Formula, Symmetry, Case, Functional, Remark, Result
Zr₆CN₅, C2/m, -, revTPSS, -, density of states within about 0.4 eV of the Fermi level 0.286 states/eV per atom
NbSn₂PtTe₄Se₄, P2/m, -, LDA, -, density of states within about 0.4 eV of the Fermi level 0.524 states/eV per atom
Ba₂Bi, I4/mmm, -, PBEsol, -, density of states within about 0.4 eV of the Fermi level 0.710 states/eV per atom
PdSeS, P3m1, "Cl-for-S substitution (Cl(S)), 1 in 9", rev-vdW-DF2, -, density of states within about 0.4 eV of the Fermi level 0.411 states/eV per atom
Sr₃Ta₂TiO₉, P3̄m1, "neutral Sr vacancy (V(Sr)) (site 2 of 2), 30-atom cell", r2SCAN, -, density of states within about 0.4 eV of the Fermi level 0.215 states/eV per atom
Ti₅Al₁₁, P4mm, "neutral Ti vacancy (V(Ti)) (site 4 of 5), 32-atom cell", PBEsol, -, density of states within about 0.4 eV of the Fermi level 0.463 states/eV per atom
CaMn₇O₁₂, Im3̄, "neutral Mn vacancy (V(Mn)) (6-fold site), 40-atom cell", HSE06, not the ground state, density of states within about 0.4 eV of the Fermi level 0.086 states/eV per atom; spin polarisation near the Fermi level 100 %; net spin moment of the cell 47 μB; largest spin moment on one atom 3.505 μB
CaCu₄In, F4̄3m, "neutral antisite In on the Cu sublattice (In(Cu)), 24-atom cell", r2SCAN, -, density of states within about 0.4 eV of the Fermi level 0.304 states/eV per atom